At the RPBE level, a 4-atom Mn cluster on clean beta-phase Mo<sub>2</sub>N(001) (most stable cluster geometry obtained, surface reaction not included) (remark: the same calculation in r2SCAN+rVV10 missed its lab check; rests on an intact structure that is metastable against reacting with the surface) shows an energy to detach one atom as an isolated adatom of 0.54 eV.
According to r2SCAN+rVV10, Sb_6/c-TaN(100) (clean surface, distorted cubic substrate) (most stable cluster geometry obtained, surface reaction not included) (remark: this method missed its lab check; a larger cell may hold a lower, longer shape; the slab's magnetism may be an artefact; a soft, vacancy-free slab, unlike the real crystal) has an energy to detach one atom as an isolated adatom of 0.72 eV.